Simulation summary

AcCsSeTe (#160)
functional: r2SCAN+D3(BJ)
remark: doubtful: it includes the strain energy of another functional's geometry
formation energy from the elements: -1.94 eV per atom

ScHgGaAl (Pmmm)
functional: SevenNet-l3i5 (machine-learned potential)
formation energy from the elements: -0.43 eV per atom

Cs2SnS2O8 (R-3m)
functional: DFT-LDA
formation energy from the elements: -2.01 eV per atom

Sn2MgBeAs4 (#82)
functional: PET-OMat-S+D3(BJ) (machine-learned potential)
formation energy from the elements: -0.18 eV per atom

Sn2ZrHfS8 (#119)
functional: r2SCAN meta-GGA
formation energy from the elements: -0.98 eV per atom

In8P4As3Sb (#156)
functional: PET-MAD-S 1.6+D3(BJ) (machine-learned potential)
formation energy from the elements: -0.31 eV per atom

WNbTa2S6 (#146)
functional: DFT-LDA
remark: doubtful: it includes the strain energy of another functional's geometry
formation energy from the elements: -1.02 eV per atom

Ga3NiLa (#107)
functional: DFT (PBEsol)
formation energy from the elements: -0.65 eV per atom